r²SCAN+rVV10 run on KCuSe [P6_3/mmc] finished: formation energy per atom = -0.80 eV atom⁻¹
HSE06 run on CuMg30AlO32 [P4/mmm] finished: formation energy per atom = -2.74 eV atom⁻¹
HSE06 run on Cs2NaGdH2F4 [P-3m1] finished: formation energy per atom = -2.37 eV atom⁻¹
r²SCAN run on Cs4NiPtAs4 [C2/m] finished: formation energy per atom = -0.60 eV atom⁻¹
r²SCAN run on Pb2HfO4 [P4_2/mbc] finished: formation energy per atom = -2.33 eV atom⁻¹
r²SCAN+rVV10 run on Tl2VO4(AsO4) [Amm2] finished: formation energy per atom = -1.50 eV atom⁻¹
r²SCAN+rVV10 run on NiCoCrNbO6 [R-3] finished: formation energy per atom = -2.13 eV atom⁻¹
r²SCAN run on ErZnGa [P63mc] finished: formation energy per atom = -0.67 eV atom⁻¹
r²SCAN run on GeSiHCl [P3m1] finished: formation energy per atom = -0.36 eV atom⁻¹
r²SCAN+U run on NaCrV4O12 [P-1] finished: formation energy per atom = -2.34 eV atom⁻¹
r²SCAN run on Sr3LaZr4AsO11 [P2_1] finished: formation energy per atom = -3.39 eV atom⁻¹
r²SCAN run on FeCo2Si6 [P-3m1] finished: formation energy per atom = -0.29 eV atom⁻¹
r²SCAN+rVV10 run on Ta2Ga5Al [P-4m2] finished: formation energy per atom = -0.27 eV atom⁻¹
r²SCAN+rVV10 run on La3Be2B4 [P-3m1] finished: formation energy per atom = -0.05 eV atom⁻¹
HSE06+D3 run on Y2SeS2 [Pnma] finished: formation energy per atom = -2.40 eV atom⁻¹
r²SCAN run on PaGa3 [P63/mmc] finished: formation energy per atom = -0.39 eV atom⁻¹